transition state for the gas-phase ligand-exchange reaction TaF5 + SiH2Cl2 → TaClF4 + SiH2ClF, singlet path by ωB97X-D3(BJ) => incipient Si–F bond distance 1.83 angstrom, Si–F Mayer bond order (forming bond) 0.57
gas-phase silylation TS for AlF3 + Si2H6 → Al(SiH3)F2 + SiH3F, singlet path by ωB97X-D3(BJ) => incipient Si–F bond distance 1.84 angstrom, Si–F Mayer bond order (forming bond) 0.54
gaseous SiF2(OtBu)⁺, singlet, cation of: (tert-butoxo)difluorosilicon by ωB97X-D3(BJ) => center-to-ligand Si-F separation 1.536 angstrom, internuclear separation R(Si–O) 1.531 angstrom, θ_F-Si-F 114 degrees, smallest F–Si–O valence angle 121 degrees, widest F–Si–O angle 126 degrees
gaseous SiF2(OiPr)⁺, singlet, cation of: difluoro(isopropoxo)silicon by ωB97X-D3(BJ) => center-to-ligand Si-F separation 1.539 angstrom, internuclear separation R(Si–O) 1.533 angstrom, θ_F-Si-F 114 degrees, smallest F–Si–O valence angle 120 degrees, widest F–Si–O angle 126 degrees
the product complex of the gas-phase ligand exchange WOF4 + SiH2Cl2 → WOClF3 + SiH2ClF, singlet by ωB97X-D3(BJ) => r_Si–F (bond formed during the reaction) 1.64 angstrom, MBO(Si–F) for the bond formed during the reaction 0.91
gaseous SiF3I⁺, doublet, cation of: trifluoroiodosilane by ωB97X-D3(BJ) => center-to-ligand Si-F separation 1.548 angstrom, internuclear separation R(Si–I) 2.533 angstrom, smallest angle between two Si–F bonds at the same Si atom 114 degrees, ∠(F–Si–F)_max 115 degrees, smallest F–Si–I valence angle 101 degrees, widest F–Si–I angle 105 degrees
gaseous SiF3(hmds), hmds: bis(trimethylsilyl)amido by PBE0-D3(BJ) => d_Si-F (central atom-ligand bond) 1.580 angstrom, d_Si-N (central atom-ligand bond) 1.678 angstrom, IAO charge on the central Si 1.96 e, net atomic charge of the central silicon atom by Bader partitioning 3.29 e
gaseous SiF4(NH3), name: amminetetrafluorosilicon by ωB97X-D3(BJ) => center-to-ligand Si-F separation 1.607 angstrom, internuclear separation R(Si–N) 2.087 angstrom, smallest angle between two Si–F bonds at the same Si atom 97 degrees, ∠(F–Si–F)_max 118 degrees, smallest F–Si–N valence angle 83 degrees, widest F–Si–N angle 180 degrees
gaseous SiFI3⁺, doublet, cation of: fluorotriiodosilane by ωB97X-D3(BJ) => internuclear separation R(Si–F) 1.567 angstrom, min. Si-I distance (centre to ligand) 2.328 angstrom, longest center-to-ligand Si–I distance 2.433 angstrom, smallest F–Si–I valence angle 110 degrees, widest F–Si–I angle 115 degrees, smallest angle between two Si–I bonds at the same Si atom 82 degrees